Q: What does LDA give for In/F co-doped CaTiO3 perovskite (1 In replacing Ti and 1 F replacing O per 8 f.u.) (lowest arrangement found, stress-free, space group P1, pseudocubic axes a ≤ b ≤ c) (remark: the same calculation in r2SCAN+rVV10 missed its lab check; functionals disagree on how polar it is; the cell is polar, so this may be a frozen ferroelectric's response)?
A: The frequency of the soft mode polarized along a is 97 cm⁻¹, the b-axis soft-mode frequency is 62 cm⁻¹, the soft TO mode frequency for E ∥ c is 113 cm⁻¹, the soft-mode fraction of the ionic dielectric tensor component ε_ion,aa is 0.18, the fraction of the b-axis ionic permittivity due to the soft mode is 0.61 and the c-axis soft-mode contribution normalized to the c-axis ionic dielectric constant is 0.21.